Calculations on Rb3La2InO6 (space group C2/m) with r2SCAN shifted to the HSE06 gap yield a refractive index n (λ → ∞) of 1.87, a high-frequency dielectric constant ε_∞ of 3.51, a n at 589 nm of 1.91, a long-wavelength birefringence of 0.080, a birefringence value (Δn) at λ = 589 nm of 0.088 and a reciprocal dispersive power of 33.
With r2SCAN+rVV10, we obtain for Cl₄K₂RbTl (space group P2/m, #10) a V/N of 31.9 A^3/atom.